Simulation summary

* atomic H adsorbed on Ru(10-15) precovered with 3.0 tmm per nm², 1.35 nm² cell, tmm: trimethylenemethane: rev-vdW-DF2 (remark: this method missed its lab check on clean surfaces; the search may have missed a lower arrangement of the layer) formation energy relative to H$_2$(g) -0.48 eV, E$_{ads}$ − E$_{ads}$(clean surface), positive if weaker 0.16 eV
* C (carbon) (Fd$\bar{3}$m), He on an interstitial site at the Shockley partial with a 90° angle between Burgers vector and dislocation line, Burgers vector 1/6⟨112⟩, line along ⟨110⟩, glide plane (111), core structure: glide set, with the double-period reconstruction, one defect per 10.1 Å of line: DFT-r2SCAN distance between helium and its closest atom in the bulk, charge 0 1.60 Å, Lowdin charge of He, bulk defect in charge state 0 0.12 e, bulk defect relaxation volume (q = 0) 4.3 Å³
* monoclinic zirconia, nearest-neighbor Sr$_{\mathrm{Zr}}$–V$_{\mathrm{O}}$ pair, charge -1, spin 1/2, on the O site with 3 Zr at a mean 2.09 Å, about C1 symmetry, nucleus: Zr with 6 O at 2.00 to 2.28 Å, 3.59 Å from the atom with the most spin: r2SCAN on HSE06 geometries (remark: hardly checked against measurements for such a metal; the orbital term is left out, and may be large; the isotropic part lacks core polarization; in a test radical the isotropic part was over 25% off the all-electron value) Zr-91 spin-dipolar hyperfine constant A$_{dip}$ (A∥ = A$_{iso}$ + 2A_dip) -13.0 MHz
* alpha-Ga2O3 (R-3c), interstitial Ni, charge +2, 2 unpaired electrons: PBEsol (partly with r2SCAN force constants) + T-matrix (remark: not checked against measurements; the defect's scattering is probably a little low; a charged defect's resonance can depend on the cell's size; leaves out scattering by the defect's spin or reorientation) ν$_{res}$, lowest resonant scattering frequency of phonons, sharp or broad, from phase shifts 3.8 THz
* clean diamond(001)-2×1, neutral Si atom on C's site, 1.01 nm² cell: r2SCAN+rVV10 (remark: this method missed its lab check; its electronic state is in doubt) segregation energy from layer 9 to layer 3 (between dimer rows), negative if favorable -2.11 eV
* tetragonal (P42/nmc) Hf0.5Zr0.5O2 with Sr on 6.25% of the cation sites and compensating vacancies on 3.12% of the O sites, clamped to the polar phase's (001) plane at +2% biaxial strain, in its own lowest orientation, one quasi-random Hf15Zr15Sr2O62 cell: DFT (LDA) (remark: the same calculation in r2SCAN+rVV10 missed its lab check; the tetragonal cell is distorted, and is tetragonal only on average) tr(ε^S)/3 (static, relative) 30.3, clamped out-of-plane static dielectric constant with the c axis lying in the film plane 33.7, smallest principal value of ε$_r$^S (static) 25.3, second-largest principal static permittivity at constant strain 29.7, largest eigenvalue of the static dielectric tensor at fixed strain 36.0
* clean amorphous HfO$_2$, surface Hf atom (bonded to 5 O, and to O of the adsorbate; 1.9 Å below the adsorbate-free surface's top heavy atom) beside reacted EtOH (split into C2H5O (on Hf) and H (on O)), 0.84 nm⁻² coverage: r2SCAN on r2SCAN+rVV10 geometries (remark: one small patch, and a learned potential made the glass; other products may be lower) Q$_{Bader}$ of Hf (ground state) 2.60 e, Bader charge of Hf with the core hole (hole charge included) 2.74 e
* single Cr adatom at a type-A step edge (square microfacet) of Pd(111): transition-state theory on PBEsol (remark: the same calculation in r2SCAN+rVV10 missed its lab check on barriers) hopping rate per path along the step edge, at its foot, at 25 °C 3800 s⁻¹, hopping rate per path along the step edge, at its foot, at 100 °C 260000 s⁻¹, hopping rate per path along the step edge, at its foot, at 250 °C 3.1e+07 s⁻¹, hopping rate per path along the step edge, at its foot, at 400 °C 4.5e+08 s⁻¹
* planar-constrained hexagonal h-ZnO with 8.33% of the cations replaced by Ca, in-plane cell vectors of the wurtzite phase's (0001) plane scaled by +3% biaxial strain, one special quasi-random Zn$_{44}$Ca$_4$O$_{48}$ cell: r2SCAN+rVV10 (remark: not checked against measurements) unit-cell edge length a 3.369 Å, lattice constant c 4.629 Å
* Q³ α-cristobalite SiO$_2$(101) surface (4.9 SiOH nm⁻²), band of the Si-O stretch of OH bonded to Si (mixed with the motion of the slab's own bonds; bend of OH bonded to Ge; 6 modes per cell) at the reacting site before the step Ge-O-H* + HfCl4 → Ge-O-HfCl3* + HCl (earlier: GeCl4 binds at O-H and loses Cl as HCl, then H2O replaces the grafted group's Cl with OH, releasing HCl (three times)), 1.6 nm² per periodic cell: r2SCAN+rVV10 (remark: such values missed their lab check in r2SCAN+rVV10) harmonic vibrational frequency of the band's lowest mode 896 cm-1, highest harmonic frequency in the band 954 cm-1, harmonic frequency (E ⊥ surface) 934 cm-1, ν̃_harm for in-plane polarised light 912 cm-1
* AlN (aluminum nitride) (P6$_3$mc), brittle cleavage along a (10$\bar{1}$0) sheet of C solutes occupying N lattice sites, wurtzite, 1.62 C atoms/nm² (1 per 4 primitive surface cells), charge-neutral supercell, cleaved across an interlayer spacing of 1.79 Å, both faces terminated by Al and N: DFT-r2SCAN (remark: on a k-mesh that may miss the band edges) theoretical band gap at a rigid opening of 0.25 Å 0.77 eV, theoretical band gap at a rigid opening of 0.45 Å 0.72 eV, theoretical band gap at a rigid opening of 0.65 Å 0.72 eV, theoretical band gap at a rigid opening of 0.9 Å 0.76 eV, theoretical band gap at a rigid opening of 1.4 Å 0.83 eV, theoretical band gap at a rigid opening of 2.2 Å 0.78 eV
* diffusion of the interstitial C along the Σ5 (210)[001] symmetric tilt grain boundary in CsCl-type RuAl: DFT-r2SCAN (remark: not checked against measurements) point-defect segregation energy from bulk RuAl (negative if exothermic) -0.61 eV
* CH$_3$CH$_2$OH* → CH$_3$CHOH* + H* on Ir(111) at an hfac precoverage of 1.9 nm⁻², 1.61 nm² cell, hfac: hexafluoroacetylacetonate: rev-vdW-DF2 (remark: this method missed its lab check on clean surfaces' barriers; the barrier may be too high, as the path starts above the reactants' lowest state) transition-state energy relative to the adsorbed reactant 1.03 eV, activation energy of the reverse reaction from the separately adsorbed products 0.95 eV
* amorphous InGaZnO$_4$ (a-InGaZnO$_4$), O atom (bonded to 2 In and 2 Ga; 3.30 Å from the defect) at an O vacancy with one H 2.3 Å away (charge +1; as H on metal; the missing O was bonded to 1 In, 1 Ga and 2 Zn; the metals nearest to the vacant site are Ga at 2.0 Å, Zn at 2.2 Å, Zn at 2.4 Å, In at 3.0 Å and Ga at 3.1 Å): LAK on r2SCAN geometries (remark: such values missed their lab check; a learned potential made the glass; the sign means little, as η is near 1) ¹⁷O quadrupole coupling C_Q (eQV_zz/h) 2.93 MHz
* adsorbate-free In$_2$O$_3$(111) in the bixbyite structure, surface In atom (bonded to 5 O, and to O of the adsorbate; 1.1 Å below the adsorbate-free surface's top heavy atom) beside intact adsorbed MoO2Cl2, 0.56 nm⁻² coverage: r2SCAN on r2SCAN+rVV10 geometries (remark: at best metastable, as a reacted form is lower) Q$_{Bader}$ of In (ground state) 1.94 e, Bader charge of In with the core hole (hole charge included) 2.37 e
* a-InGaZnO (In:Ga:Zn = 2:1:3), Zn atom (neighbours O at 1.97, 2.10, 2.12 and 2.14 Å; H at 1.65 Å; nearest metal Zn at 2.67 Å; 1.65 Å from the defect) at an O vacancy holding one H (charge -1; as H on metal; the missing O was bonded to 1 In and 3 Zn; nearest metals In at 1.6 Å, Zn at 2.0 Å, Zn at 2.0 Å, Zn at 2.2 Å and Zn at 3.1 Å): LAK on r2SCAN geometries (remark: such values missed their lab check; a learned potential made the glass; it may ionize in a larger cell; metals trap two of the electrons, and in HSE06 such forms are almost never as stable as charge +1) ⁶⁷Zn quadrupolar coupling constant C_Q -23.9 MHz, quadrupole asymmetry parameter η 0.70